| Formula | Symmetry | Functional | Result |
|---|---|---|---|
| AgFeV2O7 | P-1 | r2SCAN+U | mean onsite force constant of the silver atoms 67 N/m; mean onsite force constant of the iron atoms 212 N/m; mean onsite force constant of the vanadium atoms 741 N/m; mean onsite force constant of the oxygen atoms 236 N/m |
| Bi$_{12}$MnO$_{20}$ | C2 | r2SCAN+U | mean onsite force constant of the bismuth atoms 220 N/m; mean onsite force constant of the manganese atoms 451 N/m; mean onsite force constant of the oxygen atoms 149 N/m |
| Zn3(BO3)(PO4) | Cm | r²SCAN | mean onsite force constant of the zinc atoms 158 N/m; mean onsite force constant of the boron atoms 611 N/m; mean onsite force constant of the phosphorus atoms 1006 N/m; mean onsite force constant of the oxygen atoms 338 N/m |
| La$_{2}$AlCrO$_{6}$ | C2/m | r2SCAN+U | mean onsite force constant of the lanthanum atoms 184 N/m; mean onsite force constant of the aluminum atoms 301 N/m; mean onsite force constant of the chromium atoms 398 N/m; mean onsite force constant of the oxygen atoms 195 N/m |